Computed values

formula  system  method  remark  Ea from the adsorbed reactant [eV]
reaction Pt(CH3)(cod)* → Pt(cod)* + CH3* on Si-terminated PtSi(011) (axes b < a < c)  cod: 1,5-cyclooctadiene  rev-vdW-DF2  this method missed its lab check  0.36
the reaction SiBr2N(CH3)2* → N(CH3)2* + SiBr2* on Si-terminated TiSi(210) (axes b < c < a)  -  optB88-vdW//rev-vdW-DF2  the same calculation in rev-vdW-DF2 missed its lab check  0.74
surface reaction CH2CH_ads → C2H2_ads + H_ads on HfN(100), Hf/N termination  -  r2SCAN+rVV10//rev-vdW-DF2  the same calculation in rev-vdW-DF2 missed its lab check; the program warned about an electronic state  0.88
decomposition of surface-bound SiCl(CH3)2 to surface-bound Si(CH3)2 and chlorine adatom on Co(0001)  -  optB88-vdW//rev-vdW-DF2  the same calculation in rev-vdW-DF2 missed its lab check  0.05